At the PBE+U level, SrTmMnO4 (Pbcn) shows a unit-cell edge length a of 5.156 Å, a b-axis lattice constant of 13.46 Å and a c-axis lattice parameter of 5.232 Å.
According to DFT (PBE), wurtzite BAs (P63mc) (+2.4% biaxial strain in the (0001) plane) has a calculated bandgap of 1.02 eV. In experiments on unstrained BAs (zincblende, F-43m), the band gap is 1.82 eV.
According to PET-OMat-S (machine-learned potential), CdCuAg (Imma, no. 74) (ε_[001] = +1.5%, uniaxial) has an elastic strain energy of 0.413 meV per atom and a stress along the uniaxial loading direction (positive for tension) of 0.513 GPa.
According to DFT (PBE), Al3P2As (Imm2, no. 44) has a lowest Γ-point phonon frequency excluding acoustic modes (imaginary reported as negative) of 113.0 cm⁻¹.
According to DFT (PBE), Fe3Ga3N4Cl4 (Imm2) (+2.4% biaxial strain in the (001) plane) has a net spin moment of 0.84 μB/atom.
At the DFT (PBEsol) level, PtPdTe2Se2 (P2/m, no. 10) shows a ΔEf of -0.36 eV/atom.
According to PET-OMat-S (machine-learned potential), Ni6CoMn (R-3m, no. 166) has an average volume per atom of 11.2 Å³/atom.
At the PET-MAD-S 1.6 (machine-learned potential) level, PbSiP2 (P3m1, no. 156) shows an average volume per atom of 27.7 Å³/atom.
According to MS2, zinc blende hafnium monocarbide (ε_[111] = +2.4%, uniaxial) has an elastic strain energy of 4.762 meV per atom and a stress along the uniaxial loading direction (positive for tension) of 4.320 GPa.
According to EAM (force field), W3Ta (Ama2, no. 40) has a lowest Γ-point phonon frequency excluding acoustic modes (imaginary reported as negative) of 89.49 cm⁻¹.
At the SevenNet-l3i5 (machine-learned potential) level, GaAl3As4 (P-43m, no. 215) (under biaxial strain of +1.5% in the (111) plane) shows an elastic strain energy of 4.199 meV per atom and an avg. in-plane stress (+ = tension) of 1.866 GPa.
According to r2SCAN meta-GGA, a sheet of CdF2 (+0.8% uniaxial strain along a shortest lattice vector) (remark: doubtful) has a harmonic mean of the directional hole effective masses of 1.883 m_e.